DFT results

With DFT-r2SCAN, we obtain for orthorhombic ordered CaS0.25Se0.75 in Cmmm (-2.4% (001) biaxial strain) a lattice parameter along the a axis of 8.112 angstrom, a b-axis length of 11.47 angstrom, a unit-cell parameter c of 4.217 angstrom, a ρ of 3.634 g cm⁻³, an average distance from each atom to its closest neighbor of 2.858 angstrom and a d_min(Ca–first shell) of 2.828 angstrom. With DFT-r2SCAN, we obtain for hexagonal Cu1 Sn1 Zr1 in P63mc a lattice parameter along the a axis of 4.454 angstrom, a unit-cell parameter c of 6.556 angstrom, a ρ of 8.062 g cm⁻³, an average distance from each atom to its closest neighbor of 2.691 angstrom and a minimum nearest-neighbour distance for Sn of 2.614 angstrom. With r2SCAN+D3(BJ), we obtain for rhombohedral Hf3 S2 Se1 Te3 in R3 (-3% (0001) biaxial strain) a lattice parameter along the a axis of 6.416 angstrom, a unit-cell parameter c of 19.59 angstrom, a ρ of 7.572 g cm⁻³, an average distance from each atom to its closest neighbor of 2.643 angstrom, a d_min(Hf–first shell) of 2.516 angstrom and a maximum distance from Hf to its first-shell neighbors of 2.870 angstrom. Calculations on trigonal Ca1 F6 In1 V1 in P312 with DFT-PBEsol yield a lattice parameter along the a axis of 5.677 angstrom, a ρ of 3.393 g cm⁻³ and an average distance from each atom to its closest neighbor of 2.065 angstrom.